First-principles data

| crystal | space group | method | result |
|---|---|---|---|
| C<sub>10</sub>H<sub>14</sub>N<sub>2</sub>O<sub>8</sub>P<sub>2</sub>Zn<sub>2</sub> | P2<sub>1</sub>/c, no. 14 | r²SCAN+rVV10 | elastic constant (C44) 8.0 GPa; elastic constant (C55) 4.8 GPa; elastic constant (C66) 9.5 GPa; elastic constant (C15) 2.0 GPa; elastic constant (C25) 1.0 GPa; elastic constant (C35) 1.6 GPa |
| La<sub>4</sub>P<sub>3</sub>Se | Cmmm, no. 65 | r²SCAN+rVV10 | elastic constant (C11) 137 GPa; elastic constant (C12) 26.6 GPa; elastic constant (C13) 71.6 GPa; elastic constant (C22) 183 GPa; elastic constant (C23) 26.6 GPa; elastic constant (C33) 138 GPa |
| Ca<sub>2</sub>CrF<sub>6</sub> | P2<sub>1</sub>/c, no. 14 | r²SCAN+U | elastic constant (C46) 4.7 GPa |
| WPdPt | Imm2, no. 44 | r2SCAN | elastic constant (C11) 492 GPa; elastic constant (C12) 237 GPa; elastic constant (C13) 132 GPa; elastic constant (C22) 418 GPa; elastic constant (C23) 226 GPa; elastic constant (C33) 503 GPa |
| CrPd<sub>3</sub>Au<sub>2</sub> | Cmmm, no. 65 | r2SCAN | elastic constant (C44) 68.8 GPa; elastic constant (C55) 79.6 GPa; elastic constant (C66) 63.0 GPa |
| CaSiTeO6 | P312 | r2SCAN | elastic constant (C11) 322 GPa; elastic constant (C12) 127 GPa; elastic constant (C13) 58.8 GPa; elastic constant (C33) 148 GPa; elastic constant (C44) 52.7 GPa; elastic constant (C15) -19.2 GPa |
| ScZrIr<sub>6</sub> | P4/mmm, no. 123 | r2SCAN | elastic constant (C11) 391 GPa; elastic constant (C12) 218 GPa; elastic constant (C13) 220 GPa; elastic constant (C33) 388 GPa; elastic constant (C44) 196 GPa; elastic constant (C66) 196 GPa |
| Y<sub>2</sub>Fe<sub>2</sub>C<sub>3</sub> | C2/m, no. 12 | r2SCAN | elastic constant (C46) 15.4 GPa |